zinc-blende mercury selenide, -1% equibiaxial strain in (110) | r²SCAN | E_strained − E_unstrained: 1.291 meV/atom | average of the two in-plane principal stresses (tension taken as positive): -0.708 GPa
bismuth dioxide (C2/c), +2% uniaxial deformation along [001] | GGA-PBEsol | E_strained − E_unstrained: 1.584 meV/atom | applied uniaxial stress (σ > 0 for tension): 1.642 GPa
LiKO (Cmce), +2.25% [100]/[010] shear strain | PET-OMAD-S+D3(BJ) (machine-learned potential) | E_strained − E_unstrained: 0.109 meV/atom | σ_shear: 0.147 GPa
Sn4PbMgSe6 (P2/m), +2.4% [001]/[010] shear strain | GGA-PBEsol | E_strained − E_unstrained: 1.994 meV/atom | σ_shear: 1.030 GPa